crystal; symmetry; observed; functional; remark; ΔH_f [eV/atom]
Hg2MgZn3S4Se2; Pm; -; PBEsol; -; -0.64
CdZn2HgSe3Te; Cm; -; WC; -; -0.40
CsHg4P2As; P4/mmm; -; SevenNet-0+D3(BJ) (machine-learned potential); -; 0.07
Cd2Hg4Se3S3; P1; -; AM05; -; -0.44
SiSe2; P41212; SiSe2 (phase not stated): formation enthalpy -177.6 kJ/mol (single crystal, 298.15 K, fluorine combustion calorimetry); AM05; doubtful: it includes the strain energy of another functional's geometry; -0.12
In2CO; R-3m; -; HSE06; -; -0.01
TeOBr2I2; C2/m; -; LDA; doubtful: it includes the strain energy of another functional's geometry; -0.61
Cd3Hg3Se2Te3S; Cm; -; PBEsol; -; -0.31
AgPN2; I-42d; -; PET-OMat-S (machine-learned potential); -; -0.08
Pt-Cu compound Pt7Cu; Fm-3m; -; rev-vdW-DF2; -; -0.07
ordered In0.25Ga0.75P; P3m1; -; vdW-DF3-opt1; -; -0.31
ordered Si0.5Ge0.125Sn0.375; Cmm2; -; r²SCAN+SOC; doubtful: it includes the strain energy of another functional's geometry; 0.15
scandium rhodium telluride ScRhTe; F-43m; -; MACE-MPA-0 (machine-learned potential); -; -1.06
Sr3AlPO3; P6_3/mmc; -; BLYP+D3(BJ); doubtful: it includes the strain energy of another functional's geometry; -2.58
ZnBe4Se2Te3; I-4m2; -; LDA; doubtful: it includes the strain energy of another functional's geometry; -0.48
Ba-Ag-Cu-Bi compound Ba2AgCuBi2; P-6m2; -; rev-vdW-DF2; -; -0.59
MgZn5S2Se4; Cm; -; r²SCAN+D3(BJ)-ATM; doubtful: it includes the strain energy of another functional's geometry; -1.00
copper aluminium disulphide; P6_3/mmc; -; PET-OMat-S (machine-learned potential); -; -0.72
Ir2Rh3Al5; P4/mmm; -; optB86b-vdW; doubtful: it includes the strain energy of another functional's geometry; -1.02
zirconium(IV) carbide; P6/mmm; ZrC (Fm-3m): formation enthalpy -44.1 kcal/mol, or -0.956 eV/atom (298 K); MACE-MPA-0 (machine-learned potential); -; -0.17
lithium tin selenide Li2SnSe3; Imm2; -; LDA; -; -0.80
Mg-Ru-Zn compound MgRuZn; Imma; -; PBEsol; -; -0.08
Zr-Zn-Al compound ZrZnAl2; P4/mmm; -; r²SCAN; -; -0.52
KLiSn2Br6; R3; -; r²SCAN+D3(BJ)-ATM; -; -1.37
Mg2ScSn; P4/mmm; -; r²SCAN; -; -0.41
V-Os-Pt compound VOsPt2; P4/mmm; -; optB88-vdW; doubtful: it includes the strain energy of another functional's geometry; -0.29
Ni-Pt-Al compound NiPt3Al8; Pm-3m; -; optB88-vdW; -; -0.84
Ti-Pd-Ag compound Ti4PdAg3; P4/mmm; -; AM05; doubtful: it includes the strain energy of another functional's geometry; -0.09
calcium cadmium zinc telluride Ca2Cd2ZnTe5; R3m; -; HSE06; -; -0.94
Ga5AlP6; P3m1; -; LDA; -; -0.45
BeZn5S4Te2; Cm; -; r²SCAN; -; -0.78
Ti-Ta-W-Pt compound TiTaWPt; P4mm; -; AM05; -; -0.43